Computed values

Compound & Space group & System & Functional & Ionization energy [eV] \\
\hline
Be$_{2}$GeSiBN$_{5}$(301) surface & C2 & - & r2SCAN meta-GGA & 5.48 \\
barium palladium chloride BaPdCl$_{4}$ & Cmc2$_{1}$ & (110)-oriented surface & r2SCAN meta-GGA & 6.92 \\